compound, case, theory, remark, result
amorphous In-Ga-Zn-O (In:Ga:Zn = 2:1:3), "O atom (bonded to 2 In and 2 Zn; 3.39 Å from the defect) at an O vacancy (charge 0; the missing O was bonded to 1 In, 2 Ga and 1 Zn; nearest metals Ga at 1.5 Å, In at 1.9 Å, Zn at 2.0 Å, Ga at 2.4 Å and In at 3.2 Å)", LAK on r2SCAN geometries, such values missed their lab check; a learned potential made the glass, quadrupole coupling C_Q of ¹⁷O -1.84 MHz
amorphous In-Ga-Zn oxide (In:Ga:Zn = 4:2:3), "O atom (bonded to 2 In, 1 Ga and 1 Zn at 1.90 to 2.30 Å), defect-free, quenched sample 5", r2SCAN with semicore states, such values missed their lab check; a learned potential made the glass, quadrupole coupling C_Q of ¹⁷O -2.35 MHz
amorphous In-Ga-Zn-O (In:Ga:Zn = 3:1:1), "O atom (bonded to 4 In at 2.10 to 2.35 Å), defect-free quenched configuration #2", LAK on r2SCAN geometries, such values missed their lab check; a learned potential made the glass, quadrupole coupling C_Q of ¹⁷O 3.11 MHz
amorphous In-Ga-Zn-O (In:Ga:Zn = 1:1:2), "O atom (bonded to 1 Ga and 2 Zn at 1.82 to 2.03 Å), defect-free quenched configuration #3", r2SCAN with semicore states, such values missed their lab check; a learned potential made the glass, quadrupole coupling C_Q of ¹⁷O 5.11 MHz
amorphous In-Zn-O with In:Zn = 1:2, "O atom (bonded to 2 In and 2 Zn; 3.80 Å from the defect) at interstitial H (charge +1; as a hydroxyl; nearest metals Zn at 2.4 Å, Zn at 2.6 Å, Zn at 2.6 Å, In at 2.7 Å and In at 2.8 Å)", HSE06 on r2SCAN geometries, such values missed their lab check; a learned potential made the glass, quadrupole coupling C_Q of ¹⁷O -3.97 MHz
amorphous In-Zn-O with In:Zn = 2:1, "O atom (bonded to 3 In and 1 Zn; 3.26 Å from the defect) at an O vacancy holding one H (charge +1; as H on metal; the missing O was bonded to 4 In; nearest metals In at 2.1 Å, In at 2.2 Å, In at 2.6 Å, In at 3.0 Å and In at 3.5 Å)", HSE06 on r2SCAN geometries, "such values missed their lab check; a learned potential made the glass; the sign means little, as η is near 1", quadrupole coupling C_Q of ¹⁷O 3.50 MHz
amorphous In-Ga-Zn-O (In:Ga:Zn = 1:3:2), "O atom (bonded to 2 Ga and 1 Zn at 1.82 to 2.11 Å), defect-free quenched configuration #2", LAK on r2SCAN geometries, such values missed their lab check; a learned potential made the glass, quadrupole coupling C_Q of ¹⁷O 5.52 MHz
reduced-density amorphous InGaZnO4 (ρ = 4.75 g cm⁻³), "O atom (bonded to 1 Ga and 3 Zn at 1.81 to 2.32 Å), defect-free quenched configuration #3", r²SCAN, such values missed their lab check; a learned potential made the glass, quadrupole coupling C_Q of ¹⁷O 3.21 MHz; field-gradient asymmetry η 0.51
amorphous In-Ga-Zn-O (In:Ga:Zn = 1:2:1), "O atom (bonded to 1 In, 1 Ga and 2 Zn at 1.95 to 2.10 Å), defect-free quenched configuration #2", LAK on r2SCAN geometries, such values missed their lab check; a learned potential made the glass, quadrupole coupling C_Q of ¹⁷O 3.74 MHz
amorphous In-Zn-O with In:Zn = 1:5, "O atom (bonded to 4 Zn; 3.44 Å from the defect) at interstitial H (charge -1; as H on metal; nearest metals Zn at 1.7 Å, Zn at 1.9 Å, Zn at 2.3 Å, Zn at 2.6 Å and Zn at 3.1 Å)", LAK on r2SCAN geometries, such values missed their lab check; a learned potential made the glass; usually not the lowest form at this charge, quadrupole coupling C_Q of ¹⁷O -1.85 MHz
amorphous Ga-Zn-O with Ga:Zn = 1:2, "O atom (bonded to 1 Ga and 2 Zn; 2.95 Å from the defect) at an O vacancy holding two H (charge +2; as one H on metal and a hydroxyl; the missing O was bonded to 2 Ga and 1 Zn; nearest metals Ga at 1.8 Å, Ga at 1.9 Å, Zn at 2.3 Å, Zn at 2.7 Å and Zn at 3.6 Å)", HSE06 on r2SCAN geometries, "such values missed their lab check; a learned potential made the glass; the sign means little, as η is near 1", quadrupole coupling C_Q of ¹⁷O 4.85 MHz
amorphous In-Ga-O with In:Ga = 1:1, "O atom (bonded to 1 In and 2 Ga; 2.97 Å from the defect) at interstitial H (charge -1; as H on metal; nearest metals In at 1.9 Å, In at 2.0 Å, Ga at 2.6 Å, In at 2.9 Å and Ga at 3.4 Å)", HSE06 on r2SCAN geometries, such values missed their lab check; a learned potential made the glass; usually not the lowest form at this charge; includes a lasting rearrangement of the glass, quadrupole coupling C_Q of ¹⁷O -4.34 MHz
amorphous In-Ga-Zn-O (In:Ga:Zn = 2:2:1), "O atom (bonded to 3 In and 1 Zn; 2.89 Å from the defect) at interstitial H (charge +1; as a hydroxyl; nearest metals Zn at 2.5 Å, Zn at 2.7 Å, Ga at 2.8 Å, In at 2.8 Å and In at 2.9 Å)", HSE06 on r2SCAN geometries, such values missed their lab check; a learned potential made the glass, quadrupole coupling C_Q of ¹⁷O 1.63 MHz
amorphous In-Ga-Zn oxide (In:Ga:Zn = 1:3:6), "O atom (bonded to 1 In, 1 Ga and 2 Zn; 2.93 Å from the defect) at an O vacancy holding one H (charge +1; as H on metal; the missing O was bonded to 1 In, 2 Ga and 1 Zn; nearest metals Ga at 1.8 Å, Zn at 1.9 Å, In at 2.6 Å, Ga at 2.9 Å and Ga at 3.3 Å)", HSE06 on r2SCAN geometries, such values missed their lab check; a learned potential made the glass; includes a lasting rearrangement of the glass, quadrupole coupling C_Q of ¹⁷O 2.29 MHz
amorphous In-Ga-Zn oxide (In:Ga:Zn = 1:4:1), "O atom (bonded to 3 Ga; 3.63 Å from the defect) at interstitial H (charge +1; as a hydroxyl; nearest metals Ga at 2.3 Å, Zn at 2.5 Å, Ga at 2.5 Å, Ga at 2.5 Å and Zn at 2.8 Å)", HSE06 on r2SCAN geometries, such values missed their lab check; a learned potential made the glass, quadrupole coupling C_Q of ¹⁷O 4.52 MHz
amorphous In-Ga-O with In:Ga = 1:2, "O atom (bonded to 1 In and 2 Ga; 3.20 Å from the defect) at interstitial H (charge -1; as a hydroxyl; nearest metals In at 2.4 Å, In at 2.7 Å, In at 2.7 Å, In at 2.8 Å and In at 3.0 Å)", LAK on r2SCAN geometries, "such values missed their lab check; a learned potential made the glass; it may ionize in a larger cell; metals trap two of the electrons, and in HSE06 such forms are almost never as stable as charge +1; includes a lasting rearrangement of the glass", quadrupole coupling C_Q of ¹⁷O 4.33 MHz